Simulation summary

NiSnSb₂ (R3m) was studied in DFT (PBEsol), where its E_form equals 0.11 eV per atom.
HfZrN2 (P-6m2) was studied in DFT (PBEsol) (remark: doubtful: it includes the strain energy of another functional's geometry), where its E_form equals -1.97 eV per atom.
LaScBiAlO₆ (R3) was studied in MACE-MPA-0 (machine-learned potential), where its E_form equals -2.81 eV per atom.
Within MACE-MPA-0+D3(BJ) (machine-learned potential), Sn3ZnO4 (Pmm2) is found to have an E_form of -1.38 eV per atom.
Within vdW-DF, Cd₆Te₄SSe (Cm) is found to have an E_form of -0.54 eV per atom.
Cd₂HgSeTe₂ (P3m1) was studied in PET-OMat-S (machine-learned potential), where its E_form equals -0.40 eV per atom.
AlGaB₂P₄ (P4̄2m) was studied in PET-OMAD-S+D3(BJ) (machine-learned potential), where its E_form equals -0.23 eV per atom.
Within PET-OMAD-S+D3(BJ) (machine-learned potential), AlIn2Ga3As6 (P31m) is found to have an E_form of -0.22 eV per atom.
VMoO₂ (P3̄m1) was studied in DFT (PBE) (remark: doubtful), where its E_form equals -1.28 eV per atom.
Pd₂AuAgCu₂Sn₂ (Pm) was studied in DFT (PBE), where its E_form equals -0.18 eV per atom.
BiSbSTe2 (R3m) was studied in PET-OMAD-S+D3(BJ) (machine-learned potential), where its E_form equals -0.25 eV per atom.
Within SevenNet-0 (machine-learned potential), FeB-type HfSi is found to have an E_form of -0.85 eV per atom. Experiment gives it a formation enthalpy of -142.26 kJ/mol.
SnGeO₄ (P2₁/c) was studied in RPBE (remark: doubtful: it includes the strain energy of another functional's geometry), where its E_form equals -1.25 eV per atom.
L11 CuNi was studied in DFT (PBEsol), where its E_form equals 0.02 eV per atom.
Si₄GeC₂Sn (P3m1) was studied in DFT (PBEsol), where its E_form equals 0.38 eV per atom.
Within r2SCAN meta-GGA, rock-salt ZnO (Fm-3m) (remark: doubtful: it includes the strain energy of another functional's geometry) is found to have an E_form of -1.56 eV per atom. In the lab, ZnO (hexagonal, P63mc) shows a formation enthalpy of -1.816 eV/atom (298 K).